Calculated properties

beta-Al$_{2}$Te$_{3}$ in P2$_{1}$/c | r2SCAN+rVV10 | stiffness matrix element C$_{44}$: 6.6 GPa | stiffness matrix element C$_{55}$: 5.7 GPa | stiffness matrix element C$_{66}$: 20.0 GPa | stiffness matrix element C$_{15}$: 0.0 GPa | stiffness matrix element C$_{25}$: 2.2 GPa | stiffness matrix element C$_{35}$: -0.3 GPa
Sr$_{3}$Se$_{2}$S in Immm | r2SCAN+rVV10 | stiffness matrix element C$_{11}$: 90.1 GPa | stiffness matrix element C$_{12}$: 15.9 GPa | stiffness matrix element C$_{13}$: 41.2 GPa | stiffness matrix element C$_{22}$: 115 GPa | stiffness matrix element C$_{23}$: 15.8 GPa | stiffness matrix element C$_{33}$: 90.1 GPa
SrAs2P in C2/m | DFT-r2SCAN | stiffness matrix element C$_{44}$: 7.2 GPa | stiffness matrix element C$_{55}$: 31.9 GPa | stiffness matrix element C$_{66}$: 37.6 GPa | stiffness matrix element C$_{15}$: -4.0 GPa | stiffness matrix element C$_{25}$: 2.3 GPa | stiffness matrix element C$_{35}$: 8.0 GPa
PdAu2In3 in Cmmm | DFT-r2SCAN (remark: elastically unstable) | stiffness matrix element C$_{44}$: -6.0 GPa | stiffness matrix element C$_{55}$: 58.5 GPa | stiffness matrix element C$_{66}$: 24.9 GPa